DFT results

Task: estimate the transition-state theory on optB88-vdW//r2SCAN+rVV10 result for the reaction O-H* + hexyne → O-(hexyne·H)* (hexyne = 3-hexyne) on amorphous SiO2 with 4.1 OH per nm² (1.45 nm² cell, gas at 10 Pa) (remark: r2SCAN+rVV10 missed its lab check on sticking probabilities; one patch of a glass that a learned potential made; the slab has a lower form).
Answer: activation energy of the reaction from the adsorbed state, from the local Arrhenius slope at 250 °C 1.37 eV, log10 of the rate constant from the adsorbed state in s⁻¹ at 250 °C -2.3, common logarithm of the rate coefficient for the reverse process (per second) at 250 °C -6.2 and log10 of the reactive sticking coefficient at 250 °C -10.1

Q: What does LAK on r2SCAN geometries give for an O atom (neighbours Ga at 1.78 Å (which has 3 O), Ga at 1.89 Å (6 O), Zn at 1.95 Å (4 O); 3.06 Å from the defect) at an O vacancy (charge +1; the missing O was bonded to 2 Ga and 1 Zn; nearest metals Ga at 1.7 Å, Ga at 1.8 Å, Zn at 2.0 Å, In at 3.7 Å and Zn at 3.8 Å) in non-crystalline InGaZnO₄ (remark: not checked against measurements; a learned potential made the glass; this form is never the stable one in HSE06)?
A: The ¹⁷O isotropic hyperfine coupling constant is -36.6 MHz, the principal ¹⁷O hyperfine coupling constant of smallest magnitude is -26.8 MHz, the intermediate-magnitude ¹⁷O A-tensor principal component is -27.3 MHz and the principal ¹⁷O hyperfine coupling constant of largest magnitude is -55.7 MHz.

Q: What does HSE06 hybrid DFT give for interstitial Ti in HfO2 in Pca21 (in the lowest form on its migration path) (remark: depends on the cell's size; not checked against measurements)?
A: The trace of the relaxation volume tensor for q = +2, EF at the VBM is 18.3 Å³ and the V_rel (q = +2, EF = CBM) is 21.1 Å³.

Q: What does HSE06 hybrid DFT give for Al_Si-Niᵢ in Si (minimum-energy configuration at every charge state)?
A: The acceptor ionization energy (0/-1) is 0.71 eV, the d(ET − EV)/dp, 0/-1 level is -15 meV/GPa and the pressure coefficient of EC − ε(0/-1) is -2 meV/GPa.

Task: estimate the rev-vdW-DF2//r2SCAN+rVV10 result for the reaction N-H* + HfCp(NMe2)3 → N-Hf(C5H5)(NMe2)2* + HNMe2 (HfCp(NMe2)3 = (cyclopentadienyl)tris(dimethylamido)hafnium) at a full inhibitor layer of butylamine (bound by BuNH2 → C4H11N*; 1.7 per nm²), less one molecule per cell, on amorphous Si3N4 with 4.3 NH2 and 4.3 NH per nm² (1.16 nm² cell) (remark: not checked against measurements; a spectator ligand has slipped on or left its metal; its edge-sharing tetrahedra may be unusually reactive; one patch of a glass that a learned potential made; the slab has a lower form).
Answer: reaction energy from the separated reactants to the adsorbed products -0.73 eV

Task: estimate the harmonic transition-state theory on rev-vdW-DF2 result for Ru(CO)₅* dissociation into Ru(CO)₄* and CO* on Ru(0001) (remark: this method missed its lab check on barriers; it probably has a faster way to split; a reactant or product has no intact minimum).
Answer: log10 of the site-normalized backward rate constant in s⁻¹ at unit coverages, 300 °C 10.1

Task: estimate the rev-vdW-DF2 result for the reaction WF4* → WF3* + F* on W(110).
Answer: W-F bond length in the transition state (breaking bond) 2.48 Å, magnitude of the imaginary vibrational wavenumber at the saddle point, slab kept rigid 225 cm⁻¹, net adsorbate charge at the transition state from Bader analysis -1.33 e and zero-point energy correction to the forward activation energy -0.02 eV

Q: What does HSE06-D3(BJ)//r2SCAN+rVV10 give for the reaction Si-H* + MoO2Cl2 → Si-MoO2Cl* + HCl (ligand exchange on a hydrogen-ended surface) on 4H-SiC(0001), with one H on each top Si atom (0.98 nm² cell) (remark: not checked against measurements; a spin crossing wasn't calculated; on the hexagonally stacked one of this polytype's two terraces; the saddle covers only part of the step)?
A: The ΔE‡ (from the adsorbed state) is 0.99 eV and the ETS relative to separated reactants is 0.55 eV.

Task: estimate the optB88-vdW//rev-vdW-DF2 result for the reaction SiH2I2* → SiHI2* + H* on Mo(111) (remark: the same calculation in rev-vdW-DF2 missed its lab check; the path may rise further; it probably has a faster way to split; only an estimate, as no saddle converged).
Answer: activation energy from the adsorbed reactant 0.53 eV and saddle-point energy with respect to the gaseous reactant -0.81 eV

Task: estimate the PBEsol ΔSCF on r2SCAN+rVV10 geometries result for a surface O atom (bonded to 2 Al, and to Si of the adsorbate; accepting an H bond from O; 0.2 Å above the adsorbate-free surface's top heavy atom) beside the adsorbed product of the step O-SiMe2(NMe2)* + H2O → O-SiMe2(OH)* + HNMe2 (earlier: SiMe2(NMe2)2 binds at O-H and loses NMe2 as HNMe2) on α-Al₂O₃ (0001) (hydroxylated, bridging OH: 15.3 nm⁻²) (surface coverage 0.73 nm⁻²) (remark: its lab check passed, but had no case like this; the product may have lower forms).
Answer: EB(O 1s) (adsorbate-free surface E_vac = 0, calibrated to one experimental line) 535.07 eV and ΔEB(O 1s) relative to the substrate line 0.73 eV

Task: estimate the GGA-PBEsol result for SrTiO₃ crystallized in a perovskite lattice ((110) film clamped to the lattice of SrIrO3, space group Cc, pseudocubic axes a ≤ b) (remark: the same calculation in PBEsol on the r2SCAN+rVV10 structure missed its lab check).
Answer: optical relative permittivity parallel to a 6.12, clamped-ion permittivity along the b axis 6.11 and optical dielectric constant along the c axis 5.88

Q: What does DD-PBE0 on r2SCAN geometries give for an Mo atom inserted into amorphous Ta₂O₅ (charge state +2, EF at midgap, averaged over the lowest-energy site of each cell) (remark: not checked against measurements; a learned potential made the glass)?
A: The solution energy relative to a free molybdenum atom is -5.72 eV.

Q: What does transition-state theory on rev-vdW-DF2//r2SCAN+rVV10 give for the reaction Ru(cymene)(chd) → Ru(cymene)* + chd (with one of the surface's OH pulled off it and onto the Ru in the product's settled form; Ru(cymene)(chd) = (1,3-cyclohexadiene)(p-cymene)ruthenium) on Cu₂O(100) with bridging OH at an areal density of 5.6/nm², standing in for copper's native oxide (1.43 nm² supercell, gas pressure 10 Pa) (remark: this method missed its lab check on sticking probabilities; a higher saddle may lie on the way; a lower path may exist; the saddle may be that of another motion; with estimated vibrations)?
A: The common logarithm of the rate coefficient for the reverse process (per second) at 250 °C is 2.5 and the log10 of the reactive sticking coefficient at 250 °C is -21.8.